Computed values

Compound; Space group; Method; Result
CuMg14ZnO16; Pmmm; r2SCAN+U; "nearest-neighbour Cu–O distance 2.03 angstrom; nearest-neighbour Mg–O distance 2.04 angstrom; nearest-neighbour Zn–O distance 2.09 angstrom"
YBiBr6; C2; r2SCAN+rVV10; "nearest-neighbour Y–Br distance 2.80 angstrom; nearest-neighbour Bi–Br distance 2.86 angstrom"
Ba₆Sc₂W₃O₁₈; R3̄m; r²SCAN; "nearest-neighbour W–O distance 1.83 angstrom; nearest-neighbour Sc–O distance 2.05 angstrom; nearest-neighbour Ba–O distance 2.74 angstrom"
Cs₂Cu₂ZrSe₄; C222; r2SCAN+rVV10; "nearest-neighbour Cu–Se distance 2.50 angstrom; nearest-neighbour Zr–Se distance 2.53 angstrom; nearest-neighbour Cs–Se distance 3.66 angstrom"
C4H16Mo4N2O14; P-1; r2SCAN+U+rVV10; "nearest-neighbour H–O distance 0.98 angstrom; nearest-neighbour N–H distance 1.03 angstrom; nearest-neighbour H–C distance 1.09 angstrom; nearest-neighbour Mo–O distance 1.69 angstrom"
CsNaNpI6; P-31c; r2SCAN+U; "nearest-neighbour Np–I distance 3.01 angstrom; nearest-neighbour Na–I distance 3.20 angstrom; nearest-neighbour Cs–I distance 3.87 angstrom"
La₃Ni₂Si₇; Cmmm; r²SCAN; "nearest-neighbour Ni–Si distance 2.30 angstrom; nearest-neighbour La–Si distance 2.97 angstrom"
Fe₂Pd₉Ag; P4/mmm; r²SCAN; "nearest-neighbour Fe–Pd distance 2.66 angstrom; nearest-neighbour spacing d(Pd–Pd) 2.71 angstrom; nearest-neighbour Pd–Ag distance 2.76 angstrom"
cobalt pyrophosphate; C2/c; r2SCAN+U; "nearest-neighbour P–O distance 1.50 angstrom; nearest-neighbour Co–O distance 1.98 angstrom"
SrAlP; Pnma; r²SCAN; "nearest-neighbour Al–P distance 2.42 angstrom; nearest-neighbour Sr–P distance 3.02 angstrom"
Na₂Ag₂ThS₄; C2/m; r²SCAN; "nearest-neighbour Ag–S distance 2.52 angstrom; nearest-neighbour Th–S distance 2.81 angstrom; nearest-neighbour Na–S distance 2.85 angstrom"
Ni₂RhPt₃; P4/mmm; r²SCAN; "nearest-neighbour Ni–Pt distance 2.62 angstrom; nearest-neighbour spacing d(Rh–Rh) 2.71 angstrom"
Mg23Al30; R-3; r²SCAN; "nearest-neighbour spacing d(Al–Al) 2.63 angstrom; nearest-neighbour Mg–Al distance 2.81 angstrom; nearest-neighbour spacing d(Mg–Mg) 3.08 angstrom"
YCu₅Au₇; Imm2; r²SCAN; "nearest-neighbour spacing d(Cu–Cu) 2.56 angstrom; nearest-neighbour Cu–Au distance 2.59 angstrom; nearest-neighbour Y–Au distance 3.00 angstrom"
LaRuRh2Ga4; R-3m; r²SCAN; "nearest-neighbour Ru–Ga distance 2.52 angstrom; nearest-neighbour Rh–Ga distance 2.54 angstrom; nearest-neighbour La–Ga distance 3.14 angstrom"
NiMn₂S₄; C2/m; r²SCAN; "nearest-neighbour Ni–S distance 2.38 angstrom; nearest-neighbour Mn–S distance 2.39 angstrom"
MnTi₃V₂(PO₄)₆; R3; r2SCAN+U; "nearest-neighbour P–O distance 1.48 angstrom; nearest-neighbour Ti–O distance 1.86 angstrom; nearest-neighbour Mn–O distance 2.04 angstrom; nearest-neighbour V–O distance 2.15 angstrom"
Mn₂Al₃; I4/mmm; r²SCAN; nearest-neighbour Mn–Al distance 2.63 angstrom
NiSbSe4; P2/m; r2SCAN+rVV10; "nearest-neighbour Ni–Se distance 2.44 angstrom; nearest-neighbour Sb–Se distance 2.67 angstrom"
Ca2Te3O8; P-1; r²SCAN; "nearest-neighbour Te–O distance 1.86 angstrom; nearest-neighbour Ca–O distance 2.30 angstrom"
Mn₂PdZn₉; C2/m; r²SCAN; "nearest-neighbour Mn–Zn distance 2.65 angstrom; nearest-neighbour spacing d(Zn–Zn) 2.65 angstrom; nearest-neighbour Pd–Zn distance 2.69 angstrom"
Zr₄RhSi; P4/mcc; r²SCAN; "nearest-neighbour spacing d(Rh–Rh) 2.71 angstrom; nearest-neighbour spacing d(Si–Si) 2.71 angstrom; nearest-neighbour Zr–Rh distance 2.82 angstrom"
C₆H₄N₂O₅; P2₁2₁2₁; r2SCAN+rVV10; "nearest-neighbour H–O distance 0.99 angstrom; nearest-neighbour C–H distance 1.08 angstrom; nearest-neighbour O–N distance 1.22 angstrom; nearest-neighbour C–O distance 1.32 angstrom; nearest-neighbour spacing d(C–C) 1.37 angstrom"
Rb2HoYO4; P-3m1; r²SCAN; "nearest-neighbour Ho–O distance 2.30 angstrom; nearest-neighbour Y–O distance 2.31 angstrom; nearest-neighbour Rb–O distance 2.91 angstrom"